an isolated pair of neutral Cd and Hf atoms, lowest electronic state found, spin-unrestricted / scalar-relativistic r2SCAN / mean-square total spin ⟨S²⟩ at a distance of 1.5 Å 6.01 / mean-square total spin ⟨S²⟩ at a distance of 1.6 Å 6.01 / mean-square total spin ⟨S²⟩ at a distance of 1.8 Å 6.01 / mean-square total spin ⟨S²⟩ at a distance of 2 Å 6.01 / mean-square total spin ⟨S²⟩ at a distance of 2.2 Å 2.22 / mean-square total spin ⟨S²⟩ at a distance of 2.4 Å 2.21
clean (0001) facet of Co, reaction [C6H17N2Si]* + CoCp2 → C5H5* + [C6H17N2Si]Co(C5H5)* (CoCp2 = bis(cyclopentadienyl)cobalt) at a full inhibitor layer of bis(dimethylamino)dimethylsilane (bound by SiMe2(NMe2)2 → SiC6H17N2* + ½ H2; 0.7 per nm²), 1.47 nm² supercell, gas pressure 10 Pa / transition-state theory on r2SCAN+rVV10 (remark: not checked against measurements; with estimated vibrations) / log10 A (s⁻¹), reaction from the adsorbed state, 250 °C 11.2 / log k (base 10, k in s⁻¹) for the surface reaction from the adsorbed state at 250 °C 0.4
SiClCH3* → CH3* + SiCl* on TiSi(210) (Si-term., b < c < a) / r2SCAN+rVV10//rev-vdW-DF2 (remark: the same calculation in rev-vdW-DF2 missed its lab check) / activation barrier relative to the adsorbed reactant 1.45 eV
Ga2O3 (amorphous), Ga atom (neighbours O at 1.83, 1.85, 1.92 and 1.97 Å; nearest metal Ga at 2.85 Å; 4.82 Å from the defect) at an O vacancy holding one H (charge 0; as H on metal; the missing O was bonded to 3 Ga; nearest metals Ga at 1.9 Å, Ga at 2.0 Å, Ga at 2.4 Å, Ga at 3.4 Å and Ga at 3.6 Å) / r2SCAN (remark: not checked against measurements; a learned potential made the glass; it may ionize in a larger cell; this method's Ga and In couplings were 30 to 70% too small in two measured radicals; the isotropic part lacks core polarization; this form is never the stable one in HSE06) / a_iso for ⁶⁹Ga 431 MHz / principal hyperfine parameter Aii(⁶⁹Ga), smallest by absolute value 426 MHz / ⁶⁹Ga hyperfine principal value (intermediate in magnitude) 427 MHz / largest-magnitude principal component of the gallium-69 hyperfine interaction 439 MHz
elementary step C2H2* + O* → CHC* + OH* on Mo(111) / RPBE//rev-vdW-DF2 (remark: not checked against measurements) / surface reaction energy ΔE, each adsorbate in its own cell 0.05 eV
cubic InAs (#216), chlorine atom occupying an arsenic lattice site (Cl_As) / r2SCAN+rVV10 / chlorine Bader net charge at a total defect charge of +2 -0.69 e
unsupported 2-cation-layer ZrO2 (110) slab cleaved from the tetragonal P42/nmc phase, top and bottom surfaces each with 2 H2O added per 26 Å², Miller indices of the 3.6 × 3.6 × 5.2 Å cell / r2SCAN+rVV10 (remark: the same calculation in HSE06 missed its lab check; sensitive to the arrangement of H; the k-mesh can miss a band edge) / IE from the bulk valence band edge (two-face mean) 6.04 eV
4H-SiC(0001) with each outermost Si atom capped by a single OH, Mo(CO)6 adsorbed, 0.98 nm² supercell, gas pressure 10 Pa / transition-state theory on ωB97M-V//r2SCAN+rVV10 (remark: not checked against measurements; on the hexagonally stacked one of this polytype's two terraces) / log10(equilibrium coverage) of the molecularly adsorbed species at 250 °C, as a fraction of sites and with reactions neglected -9.3